Calculated properties

| compound | symmetry | functional | remark | longitudinal optical phonon frequency at the Γ point [1/cm] | experimental value |
|---|---|---|---|---|---|
| rock-salt europium(II) selenide | - | r²SCAN+D4 | the same as its TO mode, since it is a metal in this method | 137 | zone-centre LO phonon 189 cm⁻¹ (cubic, 2 K, IR measurement) |
| 1T-ZrS2 | P-3m1 | HSE06 | the highest of several in any direction | 357 | - |
| spinel tricobalt tetraoxide | - | HSEsol | the highest of several | 761 | - |
| rock-salt europium(II) telluride | - | rVV10 | the same as its TO mode, since it is a metal in this method | 114 | EuTe (phase not stated): zone-centre LO phonon 145 cm⁻¹ (1.8 K, resonant Raman scattering) |
| orthorhombic strontium bismuth niobate | - | r²SCAN+rVV10 | the highest of several in any direction | 894 | - |
| TiN (titanium mononitride) | - | BLYP | the same as its TO mode, since it is a metal in this method | 469 | - |
| scheelite-type calcium molybdate | - | PBEsol | the highest of several in any direction | 900 | - |
| BaMnO3 | P63mc | revPBE | the highest of several in any direction | 639 | - |